r2SCAN run on Zr6ON2 [Pnnm] finished: shear modulus of elasticity = 93 GPa, E-modulus = 235 GPa